DFT results

| formula | symmetry | method | mean atomic volume [Å³/atom] |
|---|---|---|---|
| Ta₃AsP₂ | Fdd2 | r2SCAN | 16.3 |
| Sr₂BiBr | R3̄m | PET-OMat-S (machine-learned potential) | 38.9 |
| BaAg₂InSn | I4̄m2 | PET-MAD-S 1.6 (machine-learned potential) | 27.3 |
| Au2HgPbTe4 | I-42m | vdW-DF | 37.3 |